Calculated properties

Task: estimate the Stillinger-Weber (force field) result for CdZnSeTe (space group Cm).
Answer: volume 28 Å³/atom